r2SCAN + T-matrix and Boltzmann transport run on 3C-SiC, Be_C defect, neutral defect with 2 unpaired electrons (remark: this method missed its lab check; leaves out scattering by the defect's spin or reorientation; may not be converged in the phonon mesh) finished: κ_lat(300 K) at a defect concentration of 1×10¹⁷ cm⁻³ = 502 W/(m·K), phonon thermal conductivity at 300 K and a defect density of 1 × 10¹⁸ cm⁻³ = 476 W/(m·K), phononic thermal conductivity at 300 K with 1 × 10¹⁹ defects per cubic centimetre = 358 W/(m·K), kph (300 K, defect conc. 1e20 cm⁻³) = 175 W/(m·K)